Calculated properties

Q³ α-cristobalite SiO₂(101) surface (4.9 SiOH nm⁻²), band of the bend of OH bonded to Si (the lower in wavenumber of 2 such; one mode per cell) at the reacting site before the step O-H* + SiPh(OMe)3 → O-SiPh(OMe)2* + MeOH, 1.6 nm² cell by PBEsol (remark: not checked against measurements) -> infrared intensity I_⊥ (per cell, field perpendicular to the surface plane) 110 km/mol
β-Si₃N₄(0001) functionalized with NH₂ at 6.0/nm² and NH at 6.0/nm², band of the antisymmetric N-H stretch of weakly hydrogen-bonded NH2 bonded to Si (3 modes per cell) at the reacting site before the step N-H* + Hf(OMe)4 → N-Hf(OMe)3* + MeOH, 1.5 nm² cell by PBEsol (remark: not checked against measurements; rough, from few k-points) -> in-plane infrared intensity I_x + I_y per cell 110 km/mol
Si(100)-(2×1), with one OH and one H on each dimer, and every OH on the same side of the row, band of the N-C stretch of CH2 bonded to C and N (mixed with the N-C stretch of CH3 bonded to N; skeletal bend at Hf bonded to three N and O; one mode per cell) at the reacting site after the step O-H* + Hf(NEtMe)4 → O-Hf(NEtMe)3* + HNEtMe, 1.2 nm² cell by rev-vdW-DF2 (remark: not checked against measurements; the product may have lower forms) -> infrared intensity I_⊥ (per cell, field perpendicular to the surface plane) 12 km/mol
hydroxylated monoclinic HfO2(-111), with 2.3 terminal OH and 2.3 bridging OH per nm², band of the bend of OH bonded to two Hf (the higher in wavenumber of 2 such; one mode per cell) at the reacting site before the step O-H* + SiMe2(NMe2)2 → O-SiMe2(NMe2)* + HNMe2, 1.3 nm² cell by PBEsol (remark: not checked against measurements) -> infrared intensity I_⊥ (per cell, field perpendicular to the surface plane) 0.0 km/mol